First-principles data

Task: estimate the r2SCAN meta-GGA result for cubic BIr<sub>6</sub>Th<sub>2</sub> [Fm-3m].
Answer: shear modulus 92 GPa and Young's modulus 245 GPa

Task: estimate the r2SCAN meta-GGA result for tetragonal NZr<sub>2</sub>(101) surface [P4<sub>2</sub>/mnm].
Answer: work function 3.0 eV

Q: What does r2SCAN meta-GGA give for MgNi3Rh3P4 [P-6m2]?
A: The net magnetic moment is 0.0 μB/atom.

Task: estimate the HSE06 hybrid DFT result for BiZn8Sc15O32 [R-3m].
Answer: density 4.70 g/cm³ and energy above competing phases 59 meV/atom

Task: estimate the r2SCAN+rVV10 result for orthorhombic K<sub>2</sub>Te<sub>2</sub>Zn [Ibam].
Answer: bulk modulus 21 GPa

Q: What does HSE06 hybrid DFT give for A-site-ordered spinel Cr<sub>4</sub>CuGaS<sub>8</sub>?
A: The calculated band gap is 1.6 eV.

Task: estimate the r2SCAN meta-GGA result for triclinic As<sub>24</sub>N<sub>8</sub>RuSn<sub>15</sub>Zn<sub>16</sub> [P1].
Answer: shear modulus 39 GPa and Young's modulus 101 GPa

Task: estimate the r2SCAN meta-GGA result for monoclinic GeC<sub>6</sub>As<sub>2</sub>H<sub>18</sub>Cl<sub>4</sub> [P2<sub>1</sub>/c].
Answer: electronic permittivity by r2SCAN 3.01